First-principles data

r2SCAN run on zinc-blende SZn, interstitial ruthenium (Ru_i) diffusion, q = +2 (remark: If the spin changes on the way, to 2 unpaired electrons, the barrier in r2SCAN in the smaller cell could be as low as 1.80 eV; If the spin changes on the way, to 4 unpaired electrons, the barrier in r2SCAN could be as low as 1.71 eV; If the spin changes on the way, to 4 unpaired electrons, the barrier in HSE06 could be as low as 1.87 eV) finished: ΔEm for 3D migration = 2.13 eV
HSE06 run on diamond-cubic Si, interstitial zirconium (Zr_i) diffusion, q = 0, unpaired electrons: 2 (remark: At the lowest form or the saddle a carrier is only weakly bound, and spreads over much of the supercell) finished: ΔEm for 3D migration = 2.42 eV
RPA+ on HSE06's orbitals run on AlAs, Sn migration by the interstitial mechanism, zinc-blende, charge +2 finished: ΔEm for three-dimensional migration = 0.99 eV
HSE06 on a learned potential's paths run on rock-salt OSr (Fm-3m), oxygen vacancy hopping, ion charge: -2, path: the easiest finished: diffusion barrier = 1.59 eV
HSE06 on a learned potential's paths run on C2F5LaN4Sr3 (Cm), fluorine vacancy hopping, ion charge: -1, path: the easiest finished: diffusion barrier = 0.64 eV
HSE06 run on zinc-blende SeZn, interstitial ruthenium (Ru_i) diffusion, q = 0, unpaired electrons: 2 finished: ΔEm for 3D migration = 0.86 eV
RPA+ on r2SCAN's orbitals run on ZnO, Be migration by the vacancy mechanism, wurtzite, on Zn's site, paired with a vacancy of Zn, charge -2 (remark: this method missed its lab check) finished: ΔEm for three-dimensional migration = 1.71 eV
HSE06 run on La2O3 (P-3m1), Ca migration by the interstitial mechanism, hexagonal, charge +2 finished: 2D migration barrier in the (0 0 1) plane = 1.32 eV
HSE06 on a learned potential's paths run on BaMoO8P2 (P-1), barium vacancy hopping, ion charge: 2, path: the easiest finished: diffusion barrier = 1.69 eV
r2SCAN run on θ-Al2O3, interstitial nitrogen (N_i) diffusion, q = -1 finished: migration barrier Em in the [0 1 0] direction = 0.91 eV, diffusion barrier in the (2 0 -1) plane (upper limit) = 2.69 eV, upper bound on the 3D migration barrier = 2.98 eV
r2SCAN on a learned potential's paths run on La2Zr2O7 (Fd-3m), La migration by the vacancy mechanism, charge: 3, path: the easiest finished: diffusion barrier = 2.66 eV
r2SCAN on a learned potential's paths run on MnS4Sn2 (Imma), sulfur vacancy hopping, path: the easiest finished: diffusion barrier = 0.43 eV
r2SCAN run on diamond-cubic Ge, interstitial manganese (Mn_i) diffusion, q = +2, unpaired electrons: 5 finished: ΔEm for three-dimensional migration = 0.50 eV
HSE06 run on ordered zinc-blende Si0.5Ge0.5, interstitial tin (Sn_i) diffusion, q = 0 finished: ΔEm for 3D migration = 1.21 eV
r2SCAN run on SrTiO3, Cu migration by the interstitial mechanism, tetragonal, charge +1 (remark: this method missed its lab check) finished: ΔEm for three-dimensional migration = 1.15 eV
r2SCAN run on polar orthorhombic HfO2, interstitial phosphorus (P_i) diffusion, q = -1 finished: migration barrier Em in the [1 0 0] direction = 0.67 eV, diffusion barrier in the (0 1 0) plane (upper limit) = 1.30 eV, upper bound on the 3D migration barrier = 2.02 eV